* dissociation of SiCl3OC(CH3)(CHC(CH3)(O))* into acac* and SiCl3* on Si-terminated PtSi(011) (b < a < c setting), acac: acetylacetonate: optB88-vdW//rev-vdW-DF2 (remark: not checked against measurements; a lower, chelated state may have been missed) reaction energy for separately adsorbed reactants and products -0.05 eV
* clean Si(001)-2×1, strained by −3.0% in its plane, with its top layer of P, reaction 2 P (top layer) → P2(g) + a dimer vacancy (desorption of a group V dimer) at the two atoms of one dimer (bare P and bare P), 2.22 nm² slab cell: HSE06-D3(BJ)//r²SCAN+rVV10 (remark: not checked against measurements; for the first to leave a perfect terrace) energy of reaction to the separated products 6.66 eV
* hafnium monosilicide (Pnma), Si_Hf–V_Hf defect complex: RPBE (remark: the same calculation in r2SCAN missed its lab check on diffusion in compounds) effective defect formation energy in the stoichiometric compound at 300 °C 4.81 eV
* (100) LiF surface, ligand transfer F* + AlCl(CH3)2 → CH3* + AlFCl(CH3), which hands CH3 to a top Li atom (originally bonded to 5 F), lateral cell area of 1.18 nm²: RPBE//r²SCAN+rVV10 (remark: not checked against measurements) ΔE_ads before reaction (negative if bound) -0.46 eV, reaction energy from the separated reactants to the separated products 1.71 eV, energy of reaction from the isolated reactants to the adsorbed products, without desorption 1.04 eV, energy to desorb the gaseous product 0.67 eV
* Ru(0001) (clean surface), reaction Hf(NO3)4 → HfN4O12* (with its ring open) at a full inhibitor layer of acetic acid (bound by AcOH → C2H3O2* + ½ H2; 7.6 per nm²), lateral cell area: 1.57 nm²: r²SCAN+rVV10 (remark: not checked against measurements; an inhibitor lifts off the surface, over an unknown barrier; includes a rearrangement of the surface; the adsorbed precursor is ionized, so this holds only at about one per cell; the inhibitors move aside, over an unknown barrier) surface reaction barrier starting from the adsorbed state 0.52 eV
* Cl adsorbed on clean Pt(111), coverage 7.5 nm⁻², lateral cell area of 0.80 nm²: r²SCAN+rVV10 (remark: r2SCAN+rVV10's magnetism here may be an artefact) mean QTAIM (Bader) atomic charge of added Cl bonded to 2 Pt -0.30 e, d_Cl-Pt (avg.), added Cl bound to 2 Pt 2.410 Å
* polar Pca2₁ Hf0.5Zr0.5O2 containing Fe on 6.25% of cation sites together with compensating O-site vacancies on 1.56% of O sites, zero stress, one Hf15Zr15Fe2O63 SQS supercell, coherent switching path through the t-phase: PBEsol (remark: not checked against measurements; the tetragonal structure is distorted) energy barrier to polarisation reversal, ΔE_b 42.6 meV per formula unit, energy of the polarization-reversed state with respect to the starting state, for a fixed dopant arrangement 6.6 meV per formula unit, half the switched polarization along c 50.0 μC cm⁻²
* SiH3 adlayer on the Si-terminated Mo3Si(110) surface, simulation cell of 1.35 nm² in the surface plane: RPBE//rev-vdW-DF2 (remark: not checked against measurements; lies above a mixture of thinner and denser layers in rev-vdW-DF2) average formation energy per adsorbate at a coverage of 7.4 nm⁻², relative to gas-phase SiH4 and H2 0.18 eV
* the gas-phase dissociative electron attachment e⁻ + Co(C2Me2)(CO)(NO) → Co(CO)(NO)⁻ + MeC≡CMe, C2Me2: 2-butyne: r²SCAN-D4//ωB97X-D3(BJ) (remark: not checked against measurements) E_th (thermochemical, 0 K) 0.64 eV
* quartz (silica) (P3221), C interstitial defect, overall spin moment 1 μB when the defect charge is +1, 0 μB when it is 0: r2SCAN (remark: one charge is never the lowest (negative U); the same atoms are lower as another defect; from an extrapolated curve; such barriers missed their lab check, and real ones can be far lower) classical e⁻ capture barrier (CCD curve crossing, q_initial = +1) 2.27 eV
* disordered RuO2 layer on Ru(0001), with 3.8 OH per nm² (a model of ruthenium's native oxide), reaction OH* + H2 → H* + H2O, supercell area 1.57 nm², p_gas = 10 Pa: transition-state theory on rev-vdW-DF2//r²SCAN+rVV10 (remark: not checked against measurements; its electronic state is in doubt; one patch of a glass that a learned potential made) E_a for desorption of the gaseous product (Arrhenius, 250 °C) 1.03 eV, log10 of the first-order rate constant for desorption of the gaseous product in s⁻¹ at 250 °C 7.0
* Y-doped, O-deficient Pca2_1 Hf0.5Zr0.5O2 with Y on 6.25% of cation sites and O vacancies on 1.56% (charge-compensating) plus 3.12% (uncompensated) of the O sites, no applied stress, one SQS realization with cell contents Hf15Zr15Y2O61: r²SCAN+rVV10 (remark: not checked against measurements) mean static relative permittivity at constant strain 23.5, average ion-clamped dielectric constant ε_∞ 5.24, static k value along the long a-axis at fixed strain 20.1, ε_22^S (static) 24.5, static dielectric tensor component ε_33 at fixed strain, with 3 along the polar axis c 26.0